Calculated properties

(101) face of α-cristobalite (SiO2) bearing 4.9 single silanols (≡Si–OH) per square nanometre, reaction Zn-O-H* + Zr(NMe2)4 → Zn-O-Zr(NMe2)3* + HNMe2 (next cycle's ligand exchange; following O-H* + ZnMe2 → O-ZnMe* + CH4 and then O-ZnMe* + H2O → O-Zn(OH)* + CH4; the grafted Zn is bonded to one O and one OH of the surface), slab area 1.63 nm² per cell
functional: transition-state theory on r²SCAN+rVV10
remark: this method missed its lab check on barriers; a barrierless path may exist; the products lie above the transition state
log10 of the rate constant (s⁻¹) for reaction from the adsorbed state at 100 °C: 9.8
log10 of the rate constant (s⁻¹) for reaction from the adsorbed state at 200 °C: 10.4
log10 of the rate constant (s⁻¹) for reaction from the adsorbed state at 300 °C: 10.8
log10 of the rate constant (s⁻¹) for reaction from the adsorbed state at 400 °C: 11.1

the reaction HCOOH* → COOH* + H* on Mo(110) precovered with 2.9 (CH3)3CN per nm², 1.75 nm² cell
functional: RPBE//rev-vdW-DF2
remark: the reactant is unbound in this method, so this means little
forward barrier E_a,fwd, referenced to the adsorbed reactant: 0.00 eV

CH4 adsorbed on bare WC(0001), ending in W, coverage 1.14 per nm², intact
functional: rev-vdW-DF2
remark: the same calculation in r2SCAN+rVV10 missed its lab check
E_ad (negative values indicate attraction to the surface): -0.13 eV

Cr-substituted m-phase Hf0.5Zr0.5O2 (P21/c) with a Cr cation fraction of 18.8% and a compensating O-vacancy fraction of 4.69%, zero pressure, one Hf13Zr13Cr6O61 SQS
functional: r²SCAN+rVV10
remark: not checked against measurements
energy relative to the polar o-phase (Pca2_1): -22.9 meV per formula unit

thermal ALD Cu on Cu(111), pulse sequence [CuI]3 → SiH(CH3)3, doses: 10 Pa for 2 s then 100 Pa for 10 s, with 5 s purges
functional: a mean-field microkinetic model on rev-vdW-DF2 (worse than guessing on published processes)
remark: this model missed its lab check; growth may be false or begin too cold, as the functionals may put it too far downhill; self-limited growth, with solid Cu15Si4 favoured
net Cu atom uptake per ALD cycle at 400 °C: 22 atoms/nm²

Ir(111), with a quarter layer of O in fcc hollows (2×2), band of the bend of CH bonded to two C and Ru (mixed with the bend of OH bonded to two Ir; the 7th highest in wavenumber of 7 such; one mode per cell) at the reacting site after the step RuCp2 → C10H9Ru* + H* (RuCp2 dissociates at a C-H bond of a ring), 1.0 nm² cell
functional: r²SCAN+rVV10
remark: such values missed their lab check in r2SCAN+rVV10; the product may have lower forms
ν̃_harm: 813 cm⁻¹
harmonic frequency with H replaced by D: 605 cm⁻¹

cubic indium sesquioxide, Zn incorporated on the In sublattice complexed with a F interstitial defect, charge -1, spin 1/2, on the In site with 6 O at a mean 2.18 Å, about C1 symmetry, nucleus: Zn with 6 O at 2.01 to 2.28 Å, part of the defect, 2.01 Å from the atom with the most spin
functional: DD-PBE0 on HSE06 geometries
remark: the isotropic part lacks core polarization
⁶⁷Zn isotropic hyperfine interaction A_iso: -17.6 MHz
⁶⁷Zn anisotropic hyperfine constant b (A∥ = a + 2b): 0.99 MHz

O on N's site with added H near the interface of Al2SiO5 on GaN(0001), in the GaN, 4.1 Å away from interface 1 with Al2SiO5, gallium face (0001)
functional: r²SCAN
remark: one site in one model; a metastable level in HSE06; the same calculation in HSE06 missed its lab check
ε(+1/0) − E_VBM, GaN: 0.72 eV